Task: estimate the SevenNet-0 (machine-learned potential) result for rhombohedral AuCrTe$_{2}$ (space group R$\bar{3}$m).
Answer: cell volume per atom 29.4 Å^3/atom

Task: estimate the DFT (PBEsol) result for tetragonal W$_{2}$MoGe$_{2}$Si$_{4}$ (space group I4mm).
Answer: near-Fermi-level density of states (DOS, window half-width ≈ 0.2 eV) 0.126 states/eV per atom, VRH shear modulus G 181.4 GPa, aggregate Young's modulus Y (VRH) 424.2 GPa, C$_{11}$ 406.2 GPa, C$_{12}$ 120.4 GPa and C$_{13}$ 97.15 GPa

Q: What does GW (G0W0 from HSE06) give for a Tl$_{\mathrm{In}}$ center in rhombohedral Sr$_{3}$InCrO$_{6}$ (space group R$\bar{3}$c) (site fraction 1/4) (remark: not the ground state)?
A: The theoretical largest gap near E$_{F}$ is 3.260 eV and the theoretical occupied-unoccupied gap is 3.260 eV.

Q: What does vdW-DF3-opt1 give for the (110) facet of monoclinic calcium pyroniobate (Ca$_{2}$Nb$_{2}$O$_{7}$) (space group C2/m) (10.9 Å thin film)?
A: The ionization potential (IP) is 6.79 eV.

Task: estimate the DFT (r2SCAN) result for the (11-20) surface of La2AuZnSi2 (space group P-6m2) (10.6 Å film).
Answer: average distance from each atom to its closest neighbor 2.680 Å, film thickness measured between the outermost atomic centers 8.952 Å and minimum nearest-neighbour distance 2.387 Å

Q: What does hybrid DFT (HSE06) give for Sb substituting for S in MgHgZn2S4 (space group I-42m) (1 in 16) (remark: doubtful)?
A: The net magnetic moment of the simulation cell (spin only) is 0.000 μB and the largest atomic spin magnetic moment is 0.001 μB.

Q: What does vdW-DF-cx give for a neutral missing selenium atom (v_Se) (next to 3 Mo) in orthorhombic Mo3ReS4Se4 (space group Pmm2, #25) (24-atom cell, from the pure elements) (remark: doubtful: it includes the strain energy of another functional's geometry)?
A: The energy of formation is 3.05 eV.

Task: estimate the DFT (PBEsol) result for Co substituting for Ni in Rb2NiAs2 (space group C2/c) (1 in 6).
Answer: energy of substitution 0.65 eV

Task: estimate the WC result for the (101) facet of alpha-sodium alanate (13.5 Å thin film).
Answer: EA 0.82 eV

Task: estimate the AM05 result for the (010) surface of TiAl (space group Pmma) (13.5 Å film) (remark: doubtful: it includes the strain energy of another functional's geometry).
Answer: surface energy σ 1.80 J m⁻²

Task: estimate the DFT (PBEsol) result for a S$_{\mathrm{I}}$ center in matlockite-type BaFI (25% S-doped).
Answer: net magnetic moment of the simulation cell (spin only) 1 μB and largest atomic spin magnetic moment 0.430 μB

Task: estimate the r2SCAN+SOC result for the (110) facet of tetragonal RuIr$_{5}$ (space group P4/mmm) (5.7 Å thin film) (remark: doubtful: it includes the strain energy of another functional's geometry).
Answer: surface energy σ 3.17 J m⁻²